Calculated properties

Formula; Space group; System; Method; Remark; Highest zone-center phonon frequency [cm-1]
Ti2Co3Mg2; R3m; -; EAM (force field); "doubtful: it relaxed to a cell whose proportions differ from the given one's by over 8%; without LO-TO splitting"; 308
K2FeSe2O6; R-3m; -; MACE-MPA-0 (machine-learned potential); without LO-TO splitting; 762
Mg2PbHg4S7; R3m; -; PET-OMat-S (machine-learned potential); without LO-TO splitting; 331
Ba2AgMg4Al3; P-4m2; -; PET-OMat-S (machine-learned potential); without LO-TO splitting; 271
CsZnInCl6; P312; -; SevenNet-0 (machine-learned potential); without LO-TO splitting; 244
MgHg3S2Se2; Fmm2; -; PET-OMAD-S (machine-learned potential); without LO-TO splitting; 330
In2ZrCl6; P-31m; -; rev-vdW-DF2; without LO-TO splitting; 300
Zr3Se2Te4; P-3m1; -; HSE06+D3(BJ); without LO-TO splitting; 262
GdFeGe2; Cmcm; -; MACE-MPA-0 (machine-learned potential); without LO-TO splitting; 278
SrV10O15; Cmce; +2% uniaxial strain along [010]; DFT-r2SCAN; "doubtful; without LO-TO splitting"; 612
TiAg2Al; Fm-3m; -; DFT-HSE06; without LO-TO splitting; 231
BaYLiTe3; Cmcm; -; PET-OMAD-S (machine-learned potential); without LO-TO splitting; 344
Ni3Mn3Ga2; Pmmm; -; DFT-PBEsol; "not the ground state; without LO-TO splitting"; 285
ordered Sr0.8Ba0.2S; I4/mmm; -; WC; without LO-TO splitting; 266
CoPtPd5; R3m; -; EAM (force field); without LO-TO splitting; 250
LuTi2Ir2; I4/mmm; -; DFT-PBEsol; without LO-TO splitting; 314